DFT results

r2SCAN+U shifted to the HSE06 gap predicts that SrMn3(BO3)4 [C2] has a static refractive index n(0) of 2.45, an optical dielectric constant of 6.00, a n(589 nm) of 1.59, a static electronic birefringence of 0.420, a Δn(589 nm) of 1.245 and a direct absorption onset at α = 1 μm⁻¹ of 1.30 eV. r2SCAN shifted to the HSE06 gap gives AgSnF6 [P-1] a static refractive index n(0) of 1.58, an optical dielectric constant of 2.49, a n(589 nm) of 1.62, a static electronic birefringence of 0.135, a Δn(589 nm) of 0.166 and an Abbe no. of 14. r2SCAN shifted to the HSE06 gap gives MgZn3Se4 [#121] a static refractive index n(0) of 2.36, an optical dielectric constant of 5.57, a n(589 nm) of 2.50, a static electronic birefringence of 0.000, a Δn(589 nm) of 0.000 and a direct absorption onset at α = 1 μm⁻¹ of 2.71 eV. r2SCAN shifted to the HSE06 gap predicts that Rb3Ca2NpO6 [#12] has a static refractive index n(0) of 1.81, an optical dielectric constant of 3.26, a n(589 nm) of 1.84, a static electronic birefringence of 0.049, a Δn(589 nm) of 0.054 and an Abbe no. of 38. r2SCAN shifted to the HSE06 gap predicts that CaSb10O10S6 [C2/c] has a static refractive index n(0) of 2.48, an optical dielectric constant of 6.17, a n(589 nm) of 2.70, a static electronic birefringence of 0.115, a Δn(589 nm) of 0.196 and a direct absorption onset at α = 1 μm⁻¹ of 2.56 eV. r2SCAN shifted to the HSE06 gap predicts that VO(AsO4) [#62] has a static refractive index n(0) of 2.03, an optical dielectric constant of 4.12, a n(589 nm) of 2.11, a static electronic birefringence of 0.050, a Δn(589 nm) of 0.056 and an Abbe no. of 18. r2SCAN+rVV10 shifted to the HSE06 gap predicts that RbAgBaBr4 [#11] has a static refractive index n(0) of 1.81, an optical dielectric constant of 3.29, a n(589 nm) of 1.85, a static electronic birefringence of 0.048, a Δn(589 nm) of 0.052 and an Abbe no. of 30. r2SCAN+U shifted to the HSE06 gap gives U2AmO6 [#3] a static refractive index n(0) of 2.68, an optical dielectric constant of 7.17, a n(589 nm) of 2.17, a static electronic birefringence of 0.288, a Δn(589 nm) of 0.516 and a direct absorption onset at α = 1 μm⁻¹ of 1.28 eV. r2SCAN+rVV10 shifted to the HSE06 gap gives C15H19ClO3 [P-1] a static refractive index n(0) of 1.66, an optical dielectric constant of 2.74, a n(589 nm) of 1.69, a static electronic birefringence of 0.228, a Δn(589 nm) of 0.263 and an Abbe no. of 30. r2SCAN+rVV10 shifted to the HSE06 gap gives K4TlBr5 [#87] a static refractive index n(0) of 1.74, an optical dielectric constant of 3.04, a n(589 nm) of 1.79, a static electronic birefringence of 0.025, a Δn(589 nm) of 0.035 and an Abbe no. of 24. r2SCAN shifted to the HSE06 gap gives Y3NiAlS7 [P63] a static refractive index n(0) of 2.45, an optical dielectric constant of 5.98, a n(589 nm) of 2.57, a static electronic birefringence of 0.034, a Δn(589 nm) of 0.061 and an Abbe no. of 14. r2SCAN shifted to the HSE06 gap predicts that KCoIrS3 [#11] has a static refractive index n(0) of 2.69, an optical dielectric constant of 7.23, a n(589 nm) of 3.15, a static electronic birefringence of 0.629, a Δn(589 nm) of 1.245 and a direct absorption onset at α = 1 μm⁻¹ of 2.16 eV. r2SCAN+rVV10 shifted to the HSE06 gap predicts that KPaTe2Cl [#11] has a static refractive index n(0) of 2.19, an optical dielectric constant of 4.80, a n(589 nm) of 2.33, a static electronic birefringence of 0.303, a Δn(589 nm) of 0.383 and a direct absorption onset at α = 1 μm⁻¹ of 2.36 eV. r2SCAN+rVV10 shifted to the HSE06 gap predicts that C16H8O3 [#2] has a static refractive index n(0) of 2.00, an optical dielectric constant of 4.01, a n(589 nm) of 2.22, a static electronic birefringence of 0.953, a Δn(589 nm) of 1.359 and a direct absorption onset at α = 1 μm⁻¹ of 2.76 eV. r2SCAN+rVV10 shifted to the HSE06 gap gives Hg2PCl2 [#12] a static refractive index n(0) of 2.46, an optical dielectric constant of 6.04, a n(589 nm) of 2.62, a static electronic birefringence of 0.106, a Δn(589 nm) of 0.133 and an Abbe no. of 12. r2SCAN shifted to the HSE06 gap predicts that Rb3Ag(PO4)2 [#2] has a static refractive index n(0) of 1.89, an optical dielectric constant of 3.58, a n(589 nm) of 2.37, a static electronic birefringence of 0.590, a Δn(589 nm) of 1.393 and a direct absorption onset at α = 1 μm⁻¹ of 2.26 eV.